First-principles data

[HSE06] AgSr₂LiSe₂F₂ (P4̄m2, tetragonal): calculated minimum vertical gap between the valence and conduction bands = 2.80 eV, calculated Eg (with SOC) = 2.71 eV, ρ = 5.09 g/cm^3, formation energy ΔEcp relative to the most competing phases = 19 meV/atom
[r2SCAN] Ir₇Yb₄As₆ (Im3̄m, cubic): ρ = 14.28 g/cm^3, formation energy ΔEcp relative to the most competing phases = -9 meV/atom, cohesive energy of the solid = 5.25 eV per atom, density of states at the Fermi energy = 1.25 per eV per atom
[HSE06] NaHoCd2O4 (Cmmm) (remark: 4f levels left out): calculated minimum vertical gap between the valence and conduction bands = 1.92 eV, calculated Eg (with SOC) = 1.92 eV
[r2SCAN] Al₃BeCuNa₂Si₂ (Imm2, orthorhombic): formation enthalpy = -0.08 eV per atom
[r2SCAN] Pt8Al (I4/mmm), (301) surface: surface energy = 1.70 J/m²
[r2SCAN] Ac₂La₆O₁₀NF (Pm, monoclinic), (102) face: electron affinity at the semilocal level = 0.79 eV, semilocal IP = 3.82 eV
[r2SCAN] Ti6PdAu (Pm-3): bulk modulus K = 142 GPa
[r2SCAN] Nb₂₄As₁₇S₁₀ (Cm, monoclinic), (001) face: surface energy = 0.21 J/m²
[r2SCAN] Sc₂TeS₂ (Fddd, orthorhombic): formation enthalpy = -1.91 eV per atom
[HSE06] Mg₄CN₄ (P2₁2₁2₁, orthorhombic): formation enthalpy = -0.66 eV per atom
[r²SCAN+U] Ge₇V₃O₂₀ (Cmmm, orthorhombic): modulus of rigidity (G) = 145 GPa, E = 365 GPa
[r2SCAN] Ti2VN3 (P63/mmc): formation enthalpy = -1.67 eV per atom
[r2SCAN] PdPt2Ag12Au21 (P-3m1): volume per atom = 17.2 Å³ per atom
[r2SCAN] Cu₄MgP₂ (R3̄m, rhombohedral): magnetization M = 0.00 μB/atom
[r²SCAN+rVV10] Ac₂O₃ (Pnma, orthorhombic), (101) face: surface energy = 0.84 J/m²
[HSEsol] HgNa₂SiO₄ (Pc, monoclinic): calculated bandgap = 3.15 eV